crystal; symmetry; method; result
trigonal Ta5VC3; P3m1; DFT (PBEsol); "density of states within about 0.2 eV of the Fermi energy 0.279 states/eV per atom; G_VRH 144.6 GPa; polycrystalline Young's modulus (Hill) 366.5 GPa; elastic tensor component C11 490.5 GPa; elastic tensor component C12 160.9 GPa; elastic tensor component C13 139.5 GPa"
orthorhombic MgCdZn4Se2Te4; C222; HSE12; calculated E_gap 2.33 eV
RuIrAu2; I-4m2; DFT-LDA; compression modulus 272 GPa
monoclinic La3HF2Cl6; Cm; SevenNet-l3i5+D3(BJ) (machine-learned potential); volume per atom 22.8 A^3/atom